Simulation summary

strontium bismuth oxide (SrBi2O6) (space group P-31m, No. 162) | DFT (PBEsol) | formation energy: -1.5 eV per atom
Bi2Au2Sn intermetallic (space group P3m1, No. 156) | r2SCAN meta-GGA | formation energy: 0.1 eV per atom
BaHgAsF (space group P4/nmm, No. 129) | PBEsol+D3(BJ) (remark: doubtful: it includes the strain energy of another functional's geometry) | formation energy: -1.8 eV per atom
Fe3Pt4Al (space group Pmmm) | PET-OMat-S (machine-learned potential) | formation energy: -0.4 eV per atom
calcium scandium platinum phosphide (Ca2ScPt7P3) (space group I-4m2, No. 119) | SG4 | formation energy: -1.1 eV per atom
CrAu3 intermetallic (space group I4/mmm, No. 139) | WC (remark: doubtful: it includes the strain energy of another functional's geometry) | formation energy: 0.0 eV per atom
BaCu2Ga intermetallic (space group R-3m, No. 166) | PET-OMAD-S (machine-learned potential) | formation energy: -0.2 eV per atom
Sn2Ti2S3Te5 (space group P3m1, No. 156) | r2SCAN meta-GGA (remark: doubtful: it includes the strain energy of another functional's geometry) | formation energy: -0.4 eV per atom
AuCuIn intermetallic (space group P-6m2, No. 187) | r2SCAN meta-GGA | formation energy: 0.0 eV per atom
thallium tantalum fluoride (TlTaF8) (space group Amm2, No. 38) | HSE06 hybrid DFT | formation energy: -2.7 eV per atom
aluminum bismuth selenide (AlBiSe) (space group Pnma, No. 62) | r2SCAN meta-GGA | formation energy: -0.5 eV per atom
rubidium yttrium indium iodide (RbYIn2I6) (space group R3, No. 146) | DFT (PBEsol) | formation energy: -1.2 eV per atom
Ru2As3Bi (space group Pm, No. 6) | r2SCAN meta-GGA | formation energy: -0.2 eV per atom
Mg2AgH5 (space group Cmcm) | PET-MAD-S 1.6 (machine-learned potential) | formation energy: 0.0 eV per atom
Co3NiAl4 (space group Im-3m) | r2SCAN meta-GGA (remark: doubtful) | formation energy: -0.6 eV per atom
Zr2Ti2Si3GeTe4 (space group Pm) | PET-MAD-S 1.6 (machine-learned potential) (remark: doubtful: it relaxed to a cell whose proportions differ from the given one's by over 8%) | formation energy: -0.8 eV per atom
PbZnSTe (space group I-4m2, No. 119) | r2SCAN+rVV10 (remark: doubtful: it includes the strain energy of another functional's geometry) | formation energy: -0.4 eV per atom
BaSrHfS4 (space group Cmmm) | HSE06 hybrid DFT | formation energy: -2.1 eV per atom
Ga6N3P2As (space group Pmm2) | DFT (PBEsol) | formation energy: -0.3 eV per atom
Cd4Cu3 intermetallic (space group I4/mmm, No. 139) | PET-MAD-S 1.6 (machine-learned potential) | formation energy: 0.0 eV per atom
ordered HfSe1.25S0.75 (space group Pm, No. 6) | rVV10 | formation energy: -1.4 eV per atom
BaWPO6 (space group P312, No. 149) | DFT (PBEsol) | formation energy: -2.4 eV per atom
lanthanum titanium aluminum oxide (LaTiAl2O6) (space group P-3m1, No. 164) | r2SCAN meta-GGA (remark: doubtful: it includes the strain energy of another functional's geometry) | formation energy: -3.2 eV per atom
IrGa4Al intermetallic (space group I4/mcm, No. 140) | DFT (PBEsol) | formation energy: -0.3 eV per atom
strontium lithium selenide (SrLi2Se2) (space group I4_1/amd, No. 141) | SevenNet-0+D3(BJ) (machine-learned potential) | formation energy: -1.4 eV per atom
BaPO3 (space group Fm-3m, No. 225) | RPA@r2SCAN | formation energy: -2.1 eV per atom
mercury iridium fluoride (HgIrF6) (space group R-3, No. 148) | r2SCAN meta-GGA (remark: doubtful) | formation energy: -1.6 eV per atom
Ni3In2Se2 (space group R-3m) | vdW-DF-cx (remark: doubtful: it includes the strain energy of another functional's geometry) | formation energy: -0.3 eV per atom
SiGeO4 (space group I-4) | RPA@r2SCAN | formation energy: -2.4 eV per atom
Zn2SnSSe2 (space group Imm2) | r2SCAN-L (remark: doubtful: it includes the strain energy of another functional's geometry) | formation energy: -0.4 eV per atom
RbLiZrF6 (space group P312) | DFT (PBEsol) | formation energy: -3.4 eV per atom
PdNiAu6 (space group I4/mmm) | DFT (PBEsol) | formation energy: 0.0 eV per atom